the gas-phase reaction NiMe2(tmeda) → NiMe(tmeda) + Me, tmeda: tetramethylethylenediamine by PBE0-D3(BJ) => Ni-C bond length to the leaving ligand in the reactant 1.904 Å, total Wiberg-Mayer bond order to the leaving ligand 0.71, relaxed force constant of the dissociating bond 207 N/m, net charge on the dissociating ligand in the undissociated reactant from Bader analysis -0.38 e, electronic dissociation energy to frozen fragments 266 kJ mol⁻¹
the gas-phase reaction Ni(CO)3(PH3) → Ni(CO)2(PH3) + CO by PBE0-D3(BJ) => Ni-C bond length to the leaving ligand in the reactant 1.788 Å, total Wiberg-Mayer bond order to the leaving ligand 0.65, relaxed force constant of the dissociating bond 245 N/m, net charge on the dissociating ligand in the undissociated reactant from Bader analysis -0.17 e, electronic dissociation energy to frozen fragments 178 kJ mol⁻¹